Calculations on HfGa2BaO6 (R-3, #148) with rSCAN yield a calculated E_gap of 4.05 eV. With HSE06, we obtain for CoAg4 (Ibam, #72) (+1.5% [100] uniaxial strain) a calculated E_gap of 0.00 eV. Calculations on MoLi2NaO4 (I-4, #82) with LAK yield a calculated E_gap of 1.13 eV. With PBEsol+D3(BJ), we obtain for Al (Fm-3m, #225) (under +1.12% shear between [001] and [110]) a calculated E_gap of 0.00 eV. In the lab, unstrained Al (Fm-3m) shows a band gap of 0 eV (a metal, no gap). With LDA, we obtain for Sc4RhCo3 (P4/mmm) a calculated E_gap of 0.00 eV. With HSE06, we obtain for In6WO12 (R-3) (+1.5% biaxial strain in the (11-20) plane, other dimensions held) a calculated E_gap of 3.37 eV. Calculations on Bi2HgAgSr2 (P3m1, #156) (-0.75% (0001) biaxial strain) with MS1 yield a calculated E_gap of 0.00 eV. With AM05+U+SOC, we obtain for CrBiCl6 (C2, #5) (using the BiCrBr6 cell parameters) a calculated E_gap of 1.95 eV. Calculations on C4H8N2O2Se (P-1, #2) ((010) plane strained biaxially by +1%, remaining dimensions unchanged) with DD-r2SCANH yield a calculated E_gap of 4.95 eV. Calculations on BaSiBi2 (Cmcm, #63) with HSE06 yield a calculated E_gap of 0.00 eV. Calculations on Mg2CdZnO4 (P3m1) (+2.4% biaxial strain in the (0001) plane) with GW (G₀W₀@r2SCAN) yield a calculated E_gap of 2.34 eV. Calculations on CuBa2Si2O7 (P-421m, #113) with AK13 yield a calculated E_gap of 1.07 eV.